First-principles data

When near-interfacial V_O defect with one H atom added, a-Al₂O₃ on a-InGa₃Zn₂O₈ (0.8 Å into the amorphous InGa3Zn2O8 from interface 2) is calculated with TASK (remark: one site in one model; a metastable level in HSE06; the glass itself may hold the carrier; the passivant doesn't stay bonded at the defect; includes a wider rearrangement of the stack; the same calculation in HSE06 missed its lab check), the transition level above valence band of amorphous InGa3Zn2O8 (+2/+1) is 0.58 eV. We ran TASK on near-interfacial V_O defect with one N atom added, a-HfO₂ on a-InGa₃Zn₂O₈ (0.1 Å into the amorphous HfO2 from interface 2) (remark: one site in one model; includes a wider rearrangement of the stack; its depth differs with its charge; the same calculation in HSE06 missed its lab check) and found that its transition level above valence band of amorphous InGa3Zn2O8 (+4/+1) is 1.17 eV.